Within DFT (PBEsol), the (101) surface of NbPd2Al3 (space group P4/mmm) (14.1 Å film) is found to have a density of states within about 0.2 eV of the Fermi level of 0.400 states/eV per atom.

Within BEEF-vdW, the point defect Au_Ag in LaYAgZn (space group F-43m, cubic) (1 in 8) (remark: doubtful: it includes the strain energy of another functional's geometry) is found to have a substitution energy of -1.03 eV.

Within DFT (r2SCAN), a neutral Ca vacancy in CaPd3S4 (space group Pm-3n) (32-atom cell) (remark: doubtful: the moment doesn't fit the electron count, so bands are partly filled on this k-mesh) is found to have a net spin moment of the cell of 1.335 μB and a largest spin moment on one atom of 0.076 μB.

Within DFT (PBEsol), the point defect Ag_In in blue gold (AuIn2) (3.12% Ag) (remark: doubtful) is found to have a density of states within about 0.4 eV of the Fermi level of 0.365 states/eV per atom.

Within hybrid DFT (HSE06), the (10-10) surface of Zn6Se5Te (space group P31m) (6.0 Å film) is found to have a surface energy of 0.33 J/m2.

A (001) film of Nb2Ru (about 10 Å thick) was studied in MS0, where its work function equals 4.04 eV.

The point defect Re_Fe in L12 Fe3Ge (16.7% Re) was studied in hybrid DFT (HSE06), where its density of states within about 0.4 eV of the Fermi level equals 0.275 states/eV per atom, its spin polarisation near the Fermi level equals -19.20 %, its net spin moment of the cell equals 14.91 μB and its largest spin moment on one atom equals 3.103 μB.

Within DFT (PBEsol), ReWCr10 (space group P-1) is found to have a formation energy of 0.04 eV/atom.

Within rVV10, a 2D form of MoTe2 (space group P6_3mc, hexagonal) (1 layer) is found to have an ionization potential of 5.01 eV. Experiment gives MoTe2 (P63/mmc) an ionisation energy of 4.9 eV ((0001) face, photoemission).

Within DFT (r2SCAN), Ag7InSn2 (space group C2/m, monoclinic) is found to have a density of 9.570 g/cm³, a mean distance to the nearest neighbour of 2.946 Å, a lattice constant a of 15.53 Å, a lattice constant b of 4.145 Å, a lattice constant c of 6.087 Å and a β of the conventional cell of 101.2 °.

A rhenium-on-tin substitution in chalcopyrite zinc tin arsenide (1/8 substitution) was studied in DFT (r2SCAN), where its lattice constant a equals 5.847 Å, its lattice constant c equals 11.67 Å, its mean distance from the doped site to its 4 nearest neighbours equals 2.399 Å and its change in volume per atom equals -1.458 %.

The (110) facet of Co3PdNi2 (space group P4/mmm, tetragonal) (5.3 Å film) was studied in HISS, where its calculated band gap equals 0.00 eV.

Within CHGNet 0.3.0 (machine-learned potential), orthorhombic YNiO3 perovskite is found to have a volume of 11.1 Å³/atom.

Within vdW-DF3-opt2, the (110) facet of Cu2HgGeSe2Te2 (space group Fmm2, orthorhombic) (14.9 Å film) is found to have a work function of 4.91 eV.

Within hybrid DFT (HSE06), the (11-20) facet of PtNi2Si3 (space group R3m, rhombohedral) (3.7 Å film) (remark: doubtful: the cells may differ in a second way, such as a distortion that only some of them made, so their differences needn't come from the stated change) is found to have a work function of 4.92 eV.

Within DFT (r2SCAN), the point defect Sb_Sc^0 (next to 6 Sb) in Sc3Sb2S (space group P-3m1, trigonal) (24-atom cell) is found to have a density of states within about 0.4 eV of the Fermi level of 0.331 states/eV per atom.